DFT results

DFT (LDA) predicts that a (100) slab of intermetallic Ba₂Bi (space group I4/mmm) (7.8 Å film) (remark: doubtful: it includes the strain energy of another functional's geometry) has a surface energy of 0.69 J/m². DFT-PBEsol gives the (010) surface of Rb2P2MnS6 (space group P21/c) (18.3 Å film) a surface energy of 0.13 J/m². DFT-r2SCAN predicts that a (100) slab of intermetallic PdAu₂Al₆ (space group Immm) (6.3 Å film) has a surface energy of 1.35 J/m². DFT (LDA) gives the (110) surface of Y4AgIn (space group P4/mmm) (7.5 Å film) (remark: doubtful: it includes the strain energy of another functional's geometry) a surface energy of 1.13 J/m². r²SCAN+rVV10+SOC predicts that a (001) slab of intermetallic V₂Mo₅ (space group C2/m) (20.4 Å film) (remark: doubtful: it includes the strain energy of another functional's geometry) has a surface energy of 3.80 J/m². DFT-PBEsol predicts that the (001) surface of TaSn (space group P213) (10.8 Å film) has a surface energy of 1.54 J/m². DFT-r2SCAN gives the (100) surface of NaMg2AlS4 (space group I-42m) (6.0 Å film) a surface energy of 0.77 J/m². HISS gives the (010) surface of MgCd2SSe2 (space group Cmc21) (7.3 Å film) (remark: doubtful: it includes the strain energy of another functional's geometry) a surface energy of 0.40 J/m². r²SCAN+rVV10 predicts that a (110) slab of intermetallic TiNiCuAl (space group F4̄3m) (8.3 Å film) (remark: doubtful: it includes the strain energy of another functional's geometry) has a surface energy of 2.27 J/m². r²SCAN+SOC gives a (110) slab of intermetallic Zr₂Ag₃ (space group I4/mmm) (9.5 Å film) (remark: doubtful: it includes the strain energy of another functional's geometry) a surface energy of 1.50 J/m². DFT-PBEsol gives a (110) slab of intermetallic V₈Al (space group I4/mmm) (12.6 Å film) a surface energy of 2.99 J/m². PBEsol+SOC gives a (110) slab of intermetallic Fe₃RhCo₂ (space group P4/mmm) (4.0 Å film) a surface energy of 2.42 J/m².